Simulation summary

NbRu₅Ga₄ [P4/mmm] was studied in DFT (r2SCAN), where its volume equals 14 Å³ per atom.
Within DFT (r2SCAN), LiAc₂TaS₆ [R-3] is found to have a volume of 22 Å³ per atom.
CaLaCuTe2Se [Cmcm] was studied in r2SCAN+rVV10, where its volume equals 28 Å³ per atom.
Within DFT (r2SCAN), Ti₆GaC₃ [P2₁/m] is found to have a volume of 13 Å³ per atom.
TiRhCu [I4mm] was studied in DFT (r2SCAN), where its volume equals 14 Å³ per atom.
Nb₅Fe₄P₄ [I4/m] was studied in DFT (r2SCAN), where its volume equals 14 Å³ per atom.
Within DFT (r2SCAN), CsIn(SO4)2 [P-3] is found to have a volume of 16 Å³ per atom.
Sr₂NiPt₄Si₃ [P-4m2] was studied in DFT (r2SCAN), where its volume equals 18 Å³ per atom.
Within DFT (r2SCAN), Fe6NiGa2 [Immm] is found to have a volume of 12 Å³ per atom.
La₂Cd₂SbPO₂ [P4mm] was studied in DFT (r2SCAN), where its volume equals 22 Å³ per atom.
La2Zn3InGa4 [P-4m2] was studied in DFT (r2SCAN), where its volume equals 20 Å³ per atom.
Within DFT (r2SCAN), Ti₄Ta₂Ga₃C₃ [C2/c] is found to have a volume of 14 Å³ per atom.
Within DFT (r2SCAN), Cr₅Mn₄ [I4/mmm] is found to have a volume of 14 Å³ per atom.
Within DFT (r2SCAN), Zr2Ni3In5 [Cmc21] is found to have a volume of 18 Å³ per atom.
La₆PaO₁₂ [R-3] was studied in DFT (r2SCAN), where its volume equals 17 Å³ per atom.
Y2PdGa [P4/mmm] was studied in DFT (r2SCAN), where its volume equals 22 Å³ per atom.